DFT results

- antipolar Pbca HfO2 (010) slab in vacuum (6 cation layers), Miller indices referred to a 10.0 × 5.2 × 5.0 Å cell, 2 H2O adsorbed per 50 Å² surface cell on each side: LDA on r2SCAN+rVV10 geometries (remark: the same calculation in r2SCAN+rVV10 missed its lab check) surface energy per unit area (mean of both faces, relative to the crystal and free H2O at 0 K) 0.4 J/m2, energy of adsorption on the initially bare film, per H2O (negative when energetically favoured) -2.621 eV
- antipolar Pbca Hf0.5Zr0.5O2 (210) slab in vacuum (12 cation layers), clean slab, Hf and Zr on alternating planes, indexed to a 10.0 × 5.2 × 5.1 Å bulk cell: one-shot HSE06 on r2SCAN+rVV10 orbitals and geometries (remark: not checked against measurements) surface energy per unit area (mean of both faces) 1.6 J/m2, relative energy with the bulk monoclinic (P21/c) phase set to zero 356.2 meV per cation, total energy of the corresponding bulk phase relative to the bulk m-phase (P21/c) 55.1 meV per cation